DFT results

Compound; Case; Theory; Average Mo–Cl bond length between deposited atoms and the substrate [Å]
Cl adsorbed on Mo/Si-terminated A15 Mo3Si(100) (one atom per surface cell); surface unit cell of area 95 Å²; r²SCAN; 2.49